Computed values

GW (G0W0@r2SCAN) run on MoSTe in R3m, -1% (0001) biaxial strain finished: calculated smallest direct gap = 1.946 eV
r2SCAN run on Mg2Sc2MoWO8 in C2/m, +1.5% uniaxial strain along [010] (remark: not the ground state) finished: volume = 11.7 Å³/atom
OFR2 run on Au3In4 in Cmmm (remark: doubtful: it includes the strain energy of another functional's geometry) finished: formation energy = -0.19 eV/atom
HSE06 run on KNaCu2TeSe in C2/m finished: formation energy = -0.75 eV/atom
HSE06 run on Al4NAs2P in P3m1 finished: calculated band gap = 0.50 eV
HSE06 run on InGa2AlP4 in I-42m finished: calculated band gap = 2.33 eV
PET-OMat-S (machine-learned potential) run on NbW2AlN4 in P3m1 (remark: doubtful: the cell is unstable against strain in DFT) finished: elastic constant C44 = 12.30 GPa, Poisson's ratio (Hill average) = 0.431
HSE06 run on CsK2TlCl4 in P2/m, +2.4% biaxial strain in the (001) plane, other dimensions held finished: calculated smallest direct gap = 5.184 eV, energy relative to the unstrained cell = 4.230 meV/atom, mean in-plane stress, positive in tension = 0.756 GPa
SOGGA run on Cu2HgSiSTe2Se in Cm finished: volume = 23.5 Å³/atom
PBEsol run on K2LiScI2Br4 in I4/m, +1.5% biaxial strain in the (110) plane, other dimensions held (remark: without LO-TO splitting) finished: highest zone-center phonon = 259 cm-1
M11 run on BaCaTe2 in P4/mmm, lattice parameters set to SrCaTe2 values finished: calculated band gap = 6.40 eV
HSE06 run on Ag2Cu5 in I4/mmm finished: formation energy = 0.04 eV/atom